DFT results

Hf3ZrO8 (I-42m) by r²SCAN (remark: doubtful: it includes the strain energy of another functional's geometry) → enthalpy of mixing ΔH_mix from the P42/nmc end members HfO₂ and ZrO₂ 0.778 meV atom⁻¹
ordered Hf₀.₅Zr₀.₅O₂ (No. 88) by optB88-vdW (remark: doubtful: it includes the strain energy of another functional's geometry) → enthalpy of mixing ΔH_mix from the P42/nmc end members HfO₂ and ZrO₂ 1.537 meV atom⁻¹